Simulation summary

| Compound | Space group | Method | Result | expt. |
|---|---|---|---|---|
| NaBa₂IO₆ | No. 225 | r²SCAN+rVV10 | density 6.04 g/cm³; energy above competing phases -87 meV/atom; cohesive energy 4.50 eV/atom | - |
| CsLaRu₄As₄ | No. 123 | PBE | density 7.27 g/cm³; energy above competing phases -8 meV/atom; cohesive energy 4.97 eV/atom; states at Fermi level 0.44 per eV per atom | - |
| Y₃Pd₄ | No. 148 | r2SCAN | density 7.98 g/cm³; energy above competing phases -7 meV/atom; cohesive energy 5.04 eV/atom; states at Fermi level 0.39 per eV per atom | - |
| YZrGe | No. 139 | r²SCAN+rVV10 | density 6.15 g/cm³; energy above competing phases 29 meV/atom; cohesive energy 5.60 eV/atom; states at Fermi level 0.83 per eV per atom | - |
| TlBi | No. 221 | HSE06 | density 11.35 g/cm³ | - |
| HoPO4 | I41/amd | r2SCAN | density 6.11 g/cm³; energy above competing phases -192 meV/atom | - |
| ordered CsI₀.₅Cl₀.₅ | No. 225 | r²SCAN+rVV10 | density 4.32 g/cm³; energy above competing phases 50 meV/atom; cohesive energy 3.10 eV/atom | - |
| NaCl-type LuSe | - | PBE | density 9.41 g/cm³; energy above competing phases -14 meV/atom; cohesive energy 4.92 eV/atom; states at Fermi level 0.50 per eV per atom | - |
| C15 Laves phase BaPt₂ | - | r2SCAN | density 13.74 g/cm³; cohesive energy 5.33 eV/atom; states at Fermi level 0.46 per eV per atom | - |
| Zn3PI3 | Pm | r²SCAN+rVV10 | density 4.93 g/cm³; energy above competing phases -4 meV/atom; cohesive energy 2.39 eV/atom | Zn3PI3 (disordered defect zincblende, F-43m): density 4.87 g/cm³ |
| SrSn₂S₃ | No. 139 | r2SCAN | density 4.53 g/cm³; cohesive energy 3.93 eV/atom | - |
| TiSnO₄ | No. 109 | r2SCAN | density 5.66 g/cm³; energy above competing phases 49 meV/atom; cohesive energy 5.74 eV/atom | - |